r²SCAN predicts that rhombohedral Au4Ga2Sn (R-3m) has an interband ε2 (3 eV) of 5.9 and an interband ε2 (5 eV) of 3.5. r²SCAN+rVV10 predicts that KSrScCl6 (P-31c) has a hole mass (in the ab plane) of 17 m_e and a hole mass (along c) of 2.5 m_e. r²SCAN+rVV10 gives rhombohedral NaBiIn4S8 (R3m) a mean Bader charge (Na) of 0.84 e, a mean Bader charge (Bi) of 1.39 e, a mean Bader charge (In) of 1.44 e and a mean Bader charge (S) of -1.00 e. r²SCAN + spin-orbit coupling predicts that HfSnF6 (Fm-3m) has a valence spin splitting of 0.00 meV, a valence spin splitting coefficient α of 0.00 eV Å, a conduction spin splitting of 0.00 meV and a conduction spin splitting coefficient α of 0.00 eV Å. r²SCAN predicts that monoclinic Sc2ZnAl2 (C2/m) has a formation energy of -0.4 eV per atom. r²SCAN + spin-orbit coupling predicts that monoclinic Rb3KAs2O5 (Cm) has a valence spin splitting of 0.00 meV and a conduction spin splitting of 18 meV. r²SCAN+rVV10 predicts that tetragonal InSnBi2 (P4/mmm) has a wavelength (dip in reflectance) of 550 nm and a reflectance (dip in reflectance) of 77 %. r²SCAN+rVV10 predicts that hexagonal RbHgSb (P6_3/mmc) has a mean Bader basin volume (Rb) of 29.8 Å³, a mean Bader basin volume (Hg) of 34.8 Å³ and a mean Bader basin volume (Sb) of 43.6 Å³. r²SCAN+rVV10 predicts that triclinic H3S2 (P1) has an electron density of states mass of 1.6 m_e, an effective density of conduction states at 300 K of 4.9e+19 per cm³, a distance to the next conduction band of 0.96 eV, a hole mass of 3.9 m_e, a hole density of states mass of 7.5 m_e and an effective density of valence states at 300 K of 5.2e+20 per cm³. r²SCAN predicts that orthorhombic Na2HgIn3 (Pmm2) has a states at Fermi level with spin-orbit coupling of 0.32 per eV per atom. r²SCAN gives rhombohedral SrPd4Cu2Ga (R-3m) a formation energy of -0.4 eV per atom. r²SCAN gives hexagonal Hf2Nb2Al3 (P6/mmm) a colour CIELAB (L*) of 83, a colour CIELAB (a*) of -3, a colour CIELAB (b*) of 5 and a colour CIELAB (C*) of 6. r²SCAN gives monoclinic La2ScGaO6 (P2_1/c) a gap slope with pressure of 11.4 meV/GPa, a computed gap slope with log volume of -1.98 eV, a computed least direct gap slope with log volume of -1.98 eV and a hydrostatic bulk modulus of 173 GPa. r²SCAN gives rhombohedral Zr3TaV8 (R3m) an electrons per atom (filled shells, Zr 4d) of 3.2, a band centre from the Fermi level (filled shells, Zr 4d) of -1.24 eV, an electrons per atom (filled shells, Ta 5d) of 4.0, a band centre from the Fermi level (filled shells, Ta 5d) of -1.34 eV, an electrons per atom (filled shells, V 3d) of 4.0 and a band centre from the Fermi level (filled shells, V 3d) of -1.13 eV. r²SCAN+rVV10 gives monoclinic K3ScU2Se6 (C2/m) a mean Bader charge (K) of 0.79 e, a mean Bader charge (Sc) of 1.80 e, a mean Bader charge (U) of 1.84 e and a mean Bader charge (Se) of -1.31 e. HSE predicts that Na2TlLaBr6 (R3) has a computed least direct gap of 4.94 eV, a computed band gap with spin-orbit coupling of 4.55 eV and a computed least direct gap with spin-orbit coupling of 4.56 eV.